Calculated properties

At the r2SCAN meta-GGA level, the neutral C interstitial in InZnFe6N2 (space group Fm-3m, no. 225) (periodic cell with 40 atoms) shows a density of states within about 0.4 eV of the Fermi energy of 0.605 states/eV per atom, an electron spin polarization in an energy window around EF of -58.68 %, a total spin magnetic moment of the cell of 50.33 μB and a maximum spin magnetic moment on a single atom of 2.313 μB.
According to r2SCAN meta-GGA, Fe5Co4 (space group I4/mmm) has a transverse acoustic velocity vT in polycrystalline form of 3.606 km s⁻¹ and a θD^el of 530.5 K.